Computed values

We ran HSE06 on an Ar interstitial defect in ordered GeSe0.75S0.25 (P-1, No. 2) (ordered alloy) (remark: this charge state isn't settled) and found that its Ar–Ge nearest-neighbour bond length for charge -2 is 2.88 angstrom.